crystal	system	functional	remark	result
Si<sub>0.5</sub>Ge<sub>0.5</sub>(100):OH,H with OH on Si and H on Ge in each dimer, alternating sides along the row	reaction Ge-H* + MoO2Cl2 → Ge-MoO2Cl* + HCl, 1.22 nm² cell, gas at 10 Pa	transition-state theory on r2SCAN+rVV10	this method missed its lab check on sticking probabilities; a lower path may exist; a lower, reacted state exists; one random arrangement of the alloy; with estimated vibrations	log10 of the pre-exponential factor for the reaction from the adsorbed state in s⁻¹ at 250 °C 12.7; log10 of the rate constant from the adsorbed state in s⁻¹ at 250 °C 2.9
pristine Cu(111)	H2O adsorbed on a full inhibitor layer of isopropanol (bound by iPrOH → C3H7O* + ½ H2; 3.4 per nm²), 1.48 nm² cell	r2SCAN+rVV10	-	μ<sub>cell</sub>(after adsorption) − μ<sub>cell</sub>(before adsorption), positive for the positive end outward -0.19 e Å; ΔWF upon adsorption 0.23 eV; ZPE correction to E<sub>ads</sub> 0.04 eV; harmonic-limit adsorption entropy at 250 °C, 1 bar -106 J/(mol K)
bare Ru(0001)	reaction [C4H9Si]H* + Hf(NMe2)4 → [C4H9Si]Hf(NMe2)3* + HNMe2 (Hf(NMe2)4 = tetrakis(dimethylamido)hafnium) at a full inhibitor layer of butylsilane (bound by SiH3(nBu) → SiC4H10* + H2; 6.3 per nm²), 1.57 nm² cell, gas at 10 Pa	transition-state theory on optB88-vdW//r2SCAN+rVV10	not checked against measurements; from a constrained structure, not a true saddle; the reference layer relaxed to a lower form; with estimated vibrations	log10 of the rate constant from the adsorbed state in s⁻¹ at 250 °C -100.6
amorphous Si3N4 with 4.3 NH2 and 4.3 NH per nm², carrying the product of N-H* + Ru(acac)3 → N-Ru(acac)2* + Hacac	reaction Ru(acac)2* + H2 → RuH(acac)* + Hacac, 2.33 nm² cell, gas at 10 Pa	transition-state theory on HSE06-D3(BJ)//r2SCAN+rVV10	not checked against measurements; its edge-sharing tetrahedra may be unusually reactive; one patch of a glass that a learned potential made; the slab has a lower form	Arrhenius desorption energy E<sub>des</sub> of the gaseous product, T = 250 °C 0.82 eV; log10(k<sub>des</sub>/s⁻¹) of the gaseous product at 250 °C 9.5
a-Al<sub>2</sub>O<sub>3</sub> with an OH site density of 7.2 sites/nm²	MoCl5 adsorbed on a full inhibitor layer of FC6H4NH2 (bound by FC6H4NH2 + OH* → C6H5NF* + H2O; 3.6 per nm²), less one molecule per cell,, 1.11 nm² cell, gas at 10 Pa	transition-state theory on HSE06-D3(BJ)//r2SCAN+rVV10	not checked against measurements; one patch of a glass that a learned potential made; the slab has a lower form; with estimated vibrations	lg θ<sub>eq</sub> for molecular adsorption at 400 °C, with no reactions considered -2.6
a-SiO<sub>2</sub> with an OH site density of 4.1 sites/nm²	reaction O-[C5H10F3Si]* + MoCl5 → O-MoCl4* + [C5H10F3Si]Cl at a full inhibitor layer of (dimethylamino)dimethyl(3,3,3-trifluoropropyl)silane (bound by SiMe2(C2H4CF3)(NMe2) + H* → SiC5H10F3* + C2H7N; 2.1 per nm²), 1.45 nm² cell	r2SCAN+rVV10	not checked against measurements; one patch of a glass that a learned potential made; the slab has a lower form	saddle-point energy relative to the isolated reactants 1.61 eV; E<sub>a</sub> from the adsorbed state 2.24 eV; ΔE<sub>rxn</sub> (separated reactants → adsorbed products) 0.25 eV; overall reaction energy, separated reactants to separated products 0.36 eV
clean (100) surface of TiN	reaction RuCpEt(CO)2 → C9H9O2Ru* + H* (by C-H scission, with the H going to the surface's N; RuCpEt(CO)2 = dicarbonyl(cyclopentadienyl)(ethyl)ruthenium), 1.16 nm² cell	RPBE//r2SCAN+rVV10	r2SCAN+rVV10 missed its lab check on barriers	E<sub>a</sub> from the adsorbed state 1.30 eV; saddle-point energy relative to the isolated reactants 1.77 eV
a-HfO<sub>2</sub> with an OH site density of 6.7 sites/nm²	ZrCl4 adsorbed on a full inhibitor layer of aniline (bound by aniline + OH* → C6H6N* + H2O; 4.2 per nm²), less one molecule per cell,, 1.19 nm² cell	optB88-vdW//r2SCAN+rVV10	not checked against measurements; includes a rearrangement of the surface; one patch of a glass that a learned potential made	energy change on adsorption of the intact molecule (negative if bound) -1.66 eV
bare cubic TaN(100), distorted	tricarbonyl(2,3-dimethylbutadiene)ruthenium adsorbed, 1.54 nm² cell	rev-vdW-DF2//r2SCAN+rVV10	not checked against measurements; a structure isn't fully relaxed; includes a rearrangement of the surface; its electronic state is in doubt; the adsorbed molecule has a nearly broken bond; the ideal slab's distortion is peculiar to this cell	energy change on adsorption of the intact molecule (negative if bound) -2.61 eV
OH- and H-passivated Si(100)-(2×1) with one of each on every dimer and the OH groups lined up on a single side of the row	reaction Ru(tmm)(CO)3 → Ru(tmm)(CO)2* + CO (Ru(tmm)(CO)3 = tricarbonyl(trimethylenemethane)ruthenium), 1.18 nm² cell, gas at 10 Pa	transition-state theory on ωB97M-V//r2SCAN+rVV10	r2SCAN+rVV10 missed its lab check on sticking probabilities	log10 of the net rate per site in s⁻¹ at 150 °C, ignoring competing reactions -14.1; log10 of the net rate per site in s⁻¹ at 250 °C, ignoring competing reactions -11.5; log10 of the net rate per site in s⁻¹ at 350 °C, ignoring competing reactions -9.7; log10 of the net rate per site in s⁻¹ at 450 °C, ignoring competing reactions -8.4
pristine Co(0001)	reaction Ru(acac)3 → C15H20O6Ru* + H* (by C-H scission; Ru(acac)3 = tris(acetylacetonato)ruthenium), 1.47 nm² cell	r2SCAN+rVV10	-	C–H separation at the saddle point for the bond that breaks 1.81 angstrom; lower bound on the magnitude of the imaginary vibrational frequency at the transition state 788 1/cm
pristine W(110)	reaction C5H14NSi* → CH2* + C4H12NSi* at a full inhibitor layer of (dimethylamino)trimethylsilane (bound by SiMe3(NMe2) → SiC5H14N* + ½ H2; 2.0 per nm²), 1.48 nm² cell	transition-state theory on optB88-vdW//r2SCAN+rVV10	r2SCAN+rVV10 missed its lab check on layers' densities and losses; with estimated vibrations	Arrhenius activation energy of the forward reaction at 250 °C 0.23 eV; log10(k<sub>f</sub>/s⁻¹) at 250 °C 10.2; log10 of the forward turnover frequency in s⁻¹ at 250 °C, neglecting the reverse reaction 10.2
amorphous WO3 with 4.1 OH per nm² (a model of tungsten's native oxide), carrying the product of O-H* + MoCp2H2 → O-MoH2(C5H5)* + CpH	reaction MoH2(C5H5)* + H2 → MoH3(C5H5)* + H* (with that H on an atom that held the fragment), 1.46 nm² cell	r2SCAN+rVV10	not checked against measurements; its electronic state is in doubt; one patch of a glass that a learned potential made	energy of the adsorbed products relative to the separated reactants, with surface annealing -0.46 eV
bare Mo(110) versus amorphous SiO2 with 4.1 OH per nm²	initial uptake of dimethylbis(methylcyclopentadienyl)hafnium with no inhibitor, precursor at 10 Pa	transition-state theory on rev-vdW-DF2//r2SCAN+rVV10 (no better than guessing on published processes)	this method missed its lab check on sticking probabilities; first steps on ideal surfaces, not a film's selectivity; one patch of a glass that a learned potential made; the slab has a lower form; this approach missed its lab check on selectivity; uptake on Mo(110) may be too high	log10 of the uptake rate ratio of Mo(110) to SiO<sub>2</sub> at 150 °C 1.4; log10 of the uptake rate ratio of Mo(110) to SiO<sub>2</sub> at 250 °C 2.3; log10 of the uptake rate ratio of Mo(110) to SiO<sub>2</sub> at 350 °C 2.9
wurtzite CoO(0001) with 5.7 bridging OH per nm² (a model of cobalt's native oxide)	reaction O-H* + Ru(EtCp)2 → O-Ru(EtCp)* + EtCpH (Ru(EtCp)2 = bis(ethylcyclopentadienyl)ruthenium) at a full inhibitor layer of (dimethylamino)trimethylsilane (bound by SiMe3(NMe2) + H* → SiC3H9* + C2H7N; 2.8 per nm²), less one molecule per cell,, 1.40 nm² cell	r2SCAN+rVV10	-	Bader charge of the reacting H atom at the transition state 0.41 e; Bader charge of the reacting Ru atom at the transition state 0.86 e; Bader charge of the reacting C atom at the transition state -0.20 e